zinc-blende Si0.5Ge0.5, P on the Si site paired with the Si vacancy, ordered alloy, q = 0, S = 1/2, approximately C1 symmetry by HSE06 (remark: the ground state is unsure) -> summed spin population Σρ(Ge) 0.68 electrons, summed spin population Σρ(P) 0.00 electrons, summed spin population Σρ(Si) 0.32 electrons